First-principles data

According to HSE06 on r2SCAN geometries, a Ga atom (bonded to 4 O at 1.85 to 1.90 Å) in amorphous gallium-zinc oxide (5:1 Ga:Zn) (pristine, quenched model 3) (remark: such values missed their lab check; a learned potential made the glass) has a ⁷¹Ga quadrupole coupling constant (C_Q) of 20.1 MHz. At the r2SCAN level, a Ga atom (bonded to 5 O; 3.76 Å from the defect) at an O vacancy holding one H (charge -1; as H on metal; the missing O was bonded to 1 In, 2 Ga and 1 Zn; nearest metals Zn at 1.6 Å, Ga at 2.0 Å, Ga at 2.1 Å, In at 2.5 Å and Ga at 2.9 Å) in amorphous oxide with a metal composition of In:Ga:Zn = 2:3:1 (remark: such values missed their lab check; a learned potential made the glass; it may ionize in a larger cell; metals trap two of the electrons, and in HSE06 such forms are almost never as stable as charge +1) shows a ⁷¹Ga quadrupole coupling constant (C_Q) of -23.0 MHz and a quadrupolar asymmetry parameter ηQ of 0.72. According to HSE06 on r2SCAN geometries, a Ga atom (bonded to 5 O; 3.91 Å from the defect) (the higher in coupling of 2 such) at an O vacancy holding one H (charge +1; as H on metal; the missing O was bonded to 3 Ga; nearest metals Ga at 1.7 Å, Ga at 1.9 Å, Ga at 2.8 Å, Ga at 2.9 Å and Ga at 3.2 Å) in amorphous Ga2O3 (remark: such values missed their lab check; a learned potential made the glass) has a ⁷¹Ga quadrupole coupling constant (C_Q) of -19.9 MHz. At the HSE06 on r2SCAN geometries level, a Ga atom (bonded to 4 O; 3.07 Å from the defect) at an O vacancy (charge 0; the missing O was bonded to 1 In and 2 Ga; nearest metals Ga at 1.6 Å, Ga at 1.6 Å, In at 2.9 Å, Ga at 3.1 Å and Zn at 3.1 Å) in amorphous oxide with a metal composition of In:Ga:Zn = 1:2:1 (remark: such values missed their lab check; a learned potential made the glass) shows a ⁷¹Ga quadrupole coupling constant (C_Q) of 17.4 MHz. According to HSE06 on r2SCAN geometries, a Ga atom (bonded to 4 O at 1.83 to 1.86 Å) in amorphous Ga-Zn oxide (Ga:Zn = 2:1) (defect-free, quenched sample 4) (remark: such values missed their lab check; a learned potential made the glass) has a ⁷¹Ga quadrupole coupling constant (C_Q) of -13.1 MHz. At the LAK on r2SCAN geometries level, a Ga atom (bonded to 4 O; to 5 O without the defect; 3.05 Å from the defect) at an O vacancy holding one H (charge -1; as H on metal; the missing O was bonded to 1 Ga and 3 Zn; nearest metals Ga at 1.8 Å, Zn at 2.6 Å, Zn at 2.6 Å, Zn at 2.7 Å and Ga at 2.8 Å) in amorphous gallium-zinc oxide (1:1 Ga:Zn) (remark: such values missed their lab check; a learned potential made the glass; metals trap two of the electrons; includes a lasting rearrangement of the glass) shows a ⁷¹Ga quadrupole coupling constant (C_Q) of 22.1 MHz. According to r2SCAN, a Ga atom (bonded to 5 O at 1.90 to 1.98 Å) in amorphous oxide with a metal composition of In:Ga:Zn = 1:4:1 (pristine, quenched model 3) (remark: such values missed their lab check; a learned potential made the glass) has a ⁷¹Ga quadrupole coupling constant (C_Q) of 15.8 MHz and a quadrupolar asymmetry parameter ηQ of 0.41. At the LAK on r2SCAN geometries level, a Ga atom (bonded to 4 O; 3.74 Å from the defect) at interstitial H (charge +1; as a hydroxyl; nearest metals In at 2.6 Å, Ga at 2.6 Å, In at 2.7 Å, In at 2.8 Å and In at 3.5 Å) in amorphous indium-gallium oxide (2:1 In:Ga) (remark: such values missed their lab check; a learned potential made the glass) shows a ⁷¹Ga quadrupole coupling constant (C_Q) of 13.8 MHz. At the r2SCAN level, a Ga atom (bonded to 4 O; 3.30 Å from the defect) at interstitial H (charge -1; as H on metal; nearest metals Ga at 1.6 Å, Ga at 2.3 Å, Ga at 2.4 Å, Ga at 2.9 Å and In at 3.2 Å) in amorphous indium-gallium oxide (1:5 In:Ga) (remark: such values missed their lab check; a learned potential made the glass; usually not the lowest form at this charge) shows a ⁷¹Ga quadrupole coupling constant (C_Q) of 15.4 MHz and a quadrupolar asymmetry parameter ηQ of 0.76. At the HSE06 on r2SCAN geometries level, a Ga atom (bonded to 4 O; to 5 O without the defect; 2.03 Å from the defect) at an O vacancy (charge +2; the missing O was bonded to 2 In and 2 Ga; nearest metals Ga at 2.0 Å, Ga at 2.1 Å, In at 2.4 Å, In at 2.5 Å and Ga at 3.2 Å) in amorphous indium-gallium oxide (1:1 In:Ga) (remark: such values missed their lab check; a learned potential made the glass) shows a ⁷¹Ga quadrupole coupling constant (C_Q) of -20.4 MHz. According to HSE06 on r2SCAN geometries, a Ga atom (bonded to 4 O; 3.75 Å from the defect) at interstitial H (charge -1; as a hydroxyl; nearest metals Zn at 2.6 Å, Zn at 2.6 Å, In at 2.6 Å, In at 2.6 Å and Ga at 2.7 Å) in amorphous In-Ga-Zn oxide (In:Ga:Zn = 5:1:3) (remark: such values missed their lab check; a learned potential made the glass; metals trap two of the electrons, and in HSE06 such forms are almost never as stable as charge +1; includes a lasting rearrangement of the glass) has a ⁷¹Ga quadrupole coupling constant (C_Q) of 25.0 MHz. According to r2SCAN, a Ga atom (bonded to 5 O; 2.89 Å from the defect) at interstitial H (charge +1; as a hydroxyl; nearest metals Zn at 2.2 Å, Zn at 2.4 Å, In at 2.6 Å, Zn at 2.6 Å and Ga at 2.9 Å) in amorphous oxide with a metal composition of In:Ga:Zn = 1:3:2 (remark: such values missed their lab check; a learned potential made the glass) has a ⁷¹Ga quadrupole coupling constant (C_Q) of 31.8 MHz and a quadrupolar asymmetry parameter ηQ of 0.40.